Simulation summary

Formula  Space group  System  Functional  Remark  Result
W$_{2}$VSnS$_{8}$  Imm2  -  vdW-DF-cx  -  density of states within about 0.4 eV of the Fermi level 0.260 states/eV per atom; spin polarisation near the Fermi level 23.27 %; largest spin moment on one atom 1.125 μB
Co$_{2}$Pt$_{2}$NiAl(110) slab  P4mm  3.8 Å slab  HSE03  -  net moment 0.92 μB/atom
AgCu$_{5}$Zn$_{4}$(101) slab  P4/mmm  11.4 Å slab  LDA  doubtful: the k-mesh, or the interpolation on it, may be too coarse  density of states within about 0.2 eV of the Fermi level 0.254 states/eV per atom
Cs$_{3}$KAc$_{4}$Cl$_{16}$  R-3m  -  r2SCAN  -  energy of mixing from KAcCl4 and CsAcCl4 in the Fd-3m structure -1.238 meV/atom
ULi<sub>2</sub>Br<sub>6</sub>  P-31c  two-dimensional structure, 1 layer  HSE06+D3(BJ)  not the ground state  ionization energy 7.66 eV
Cu2HfAs2  P-3m1  Si substituting for As, 1 in 18  r2SCAN+SOC  -  density of states within about 0.4 eV of the Fermi level 0.149 states/eV per atom
double perovskite Sr$_{2}$CoTeO$_{6}$  -  Sb atom occupying a Co lattice site (Sb$_{\mathrm{Co}}$), 1/4 substitution  r2SCAN+rVV10  -  net spin moment of the cell 8 μB; largest spin moment on one atom 2.496 μB
Ru2PtGa4  I4/mmm  -  r2SCAN  -  density of states within about 0.4 eV of the Fermi level 0.378 states/eV per atom
LaPtAlSi2  I4mm  (100) surface, 8.7 Å film  HISS  -  density of states within about 0.2 eV of the Fermi level 0.316 states/eV per atom
Ga$_{7}$AlP$_{4}$As$_{4}$  R3m  neutral Ga antisite on the P site (Ga$_{\mathrm{P}}$) (site 4 of 4), 48-atom cell, chemical potentials of the pure elements  r2SCAN  -  defect formation energy 2.62 eV
MnIrCoGe  F-43m  -  r2SCAN-L  -  density of states within about 0.4 eV of the Fermi level 0.274 states/eV per atom; spin polarisation near the Fermi level 91.06 %; largest spin moment on one atom 3.378 μB
Mg2Sc2Co  I4/mmm  (110) surface, 8.8 Å film  HSE06  -  calculated band gap 0.00 eV